When TeAsBr (P3m1) (on the lattice of TeAsI) is calculated with HSE06+D3, the calculated smallest valence-to-conduction band gap at the same k-point is 1.756 eV and the hole eff. mass (directional harmonic avg.) is 0.910 m_e.